We ran HSE06 (partly with r2SCAN force constants) + T-matrix and Boltzmann transport on Sr substituting for Ga (SrGa) in ZnInGaO4 (space group R3m, no. 160) (ordered cell, q = -1, no phonon-electron scattering, n_def = 1e20 cm⁻³, isotropic average) (remark: the same calculation in r2SCAN missed its lab check on dopants that give free carriers; the defect's scattering is probably a little low; the real, disordered material conducts heat much less well; probably a little high, from the phonon mesh) and found that its κL reduction at room temperature is 23 % and its excess thermal resistivity at room temperature is 12 m K/kW.

We ran optB88-vdW on rev-vdW-DF2 geometries on an ordered monolayer of the amine C8H19N (R-NH2 → RNH2*, R = octyl) on clean Al(111) single-crystal surface (Γ = 4.84 molecules nm⁻², 1/cell) (remark: this kind of calculation missed its lab check; such changes were mostly too negative; noisy by about 0.05 eV; a thicker slab binds a little more weakly; its size may be too small, as electrons can leak through the layer) and found that its work function shift ΔΦ on coating is -2.65 eV.

When layered hexagonal phase of ZnO containing lithium at 25% and indium at 25% of the cation sites, constrained to stay flat (fully relaxed, single Zn24Li12In12O48 SQS) is calculated with DFT (LDA) (remark: not checked against measurements), the relative energy with respect to the wurtzite phase is 44.8 meV per formula unit.

We ran r2SCAN+rVV10 on perovskite (CaTiO3)_8 containing 6 Ca-site Nd and 6 Ti-site Al (one special quasirandom structure, stress-free) (remark: not checked against measurements) and found that its energy measured from the phase-separated perovskites 0.25 CaTiO3 + 0.75 NdAlO3 is 60.6 meV per formula unit.

When the gas-phase protolysis Ta(CH3O)3(OH)2 + H2O → Ta(CH3O)2(OH)3 + CH3OH is calculated with CCSD(T)//ωB97X-D3(BJ) (remark: the same calculation in ωB97M-V missed its lab check on transition metals' reaction enthalpies), the molar reaction enthalpy ΔrH at T = 298 K is 12.7 kJ mol⁻¹.

When antipolar orthorhombic Pbca ZrO2 with a lanthanum cation fraction of 12.5% and a compensating oxygen-vacancy concentration of 3.12% of O sites (εxx = εyy = +2% referred to the polar phase's (001) plane, this phase's own lowest-energy orientation, one SQS realization, Zr28La4O62) is calculated with DFT (LDA) (remark: not checked against measurements; the polar phase is strongly distorted), the energy above the polar Pca2_1 film is -6.0 meV per formula unit.

When an Ag atom dissolved interstitially in amorphous HfSiO4 (q = 0, average of the lowest-energy sites of the cells) is calculated with DFT-r2SCAN (remark: not checked against measurements; a learned potential made the glass; an electronic state is unsure), the formation energy in the Ag-rich limit (bulk Ag reference) is 2.07 eV and the formation energy with μ_Ag set to the energy of an isolated Ag atom is -0.80 eV.

We ran optB88-vdW//rev-vdW-DF2 on Me-amd adsorbed on Ru(10-15) precovered with 3.0 O per nm² (1.35 nm² cell, Me-amd: N,N'-dimethylacetamidinate) (remark: the same calculation in rev-vdW-DF2 missed its lab check on clean surfaces) and found that its reaction energy to form it from the gases CH4, NH3 and H2 is 2.16 eV and its change in adsorption energy relative to the clean surface (positive = weaker binding) is 0.34 eV.

When loss of one H from AlH3(N(CH3)3)* to form AlH2(N(CH3)3)* and H* on Al-terminated NiAl(100) is calculated with harmonic transition-state theory on rev-vdW-DF2 (remark: this method missed its lab check on barriers), the log10 of the forward rate coefficient in s⁻¹ at 200 °C is 8.4, the log10 of the forward rate coefficient in s⁻¹ at 300 °C is 9.3, the log10 of the forward rate coefficient in s⁻¹ at 400 °C is 9.9, the log10 of the reverse rate coefficient in s⁻¹ per surface site at 300 °C, for unit coverages of the reacting species is 9.1 and the log10 of the reactive sticking coefficient at 300 °C is 0.0.

We ran LAK on r2SCAN geometries on an O atom (bonded to 2 In and 1 Zn; 2.65 Å from the defect) at an O vacancy (charge +2; the missing O was bonded to 1 In, 1 Ga and 1 Zn; nearest metals Zn at 1.8 Å, Ga at 2.0 Å, In at 2.6 Å, In at 3.3 Å and In at 3.4 Å) in amorphous In-Ga-Zn-O (In:Ga:Zn = 3:1:2) (remark: such values missed their lab check; a learned potential made the glass; the structure isn't a minimum in HSE06) and found that its ¹⁷O quadrupole coupling constant (C_Q) is 4.42 MHz.

When carbon-doped c-BN (F-43m) (C on 3.12% of B sites, 2.7×10²¹ C atoms per cm³) (periodic dopant array, charge state q = 0, cell fixed to the undoped r2SCAN lattice, local symmetry 3m, no SOC) is calculated with DFT-r2SCAN (remark: not checked against measurements), the mean energy of the minority-spin C p level in the conduction band (above the valence band edge) is 5.35 eV, the bottom of the minority-spin C p level in the conduction band (above the valence band edge) is 4.61 eV, the top of the minority-spin C p level in the conduction band (above the valence band edge) is 5.63 eV, the filling of the minority-spin C p level in the conduction band is 0.0 % and the share on C of the minority-spin C p level in the conduction band is 39 %.

When randomly placed Ar atoms on Al sites in CuAl2 (space group I4/mcm, no. 140) (4% of Al sites, equivalent to 2.9 per 100 total lattice sites) is calculated with DFT-PBEsol (remark: many defects may have changed form on relaxing), the closest Ar···Ar contact is 2.88 Å, the smallest separation between any argon atom and its nearest copper neighbour is 2.68 Å, the smallest separation between any argon atom and its nearest aluminum neighbour is 2.63 Å, the closest Cu···Cu contact is 2.38 Å, the smallest separation between any copper atom and its nearest aluminum neighbour is 2.40 Å and the closest Al···Al contact is 2.60 Å.